- BiSbSe3 [R3m], isolated sheet, 1-layer: HSE06 (remark: doubtful) electron affinity 4.87 eV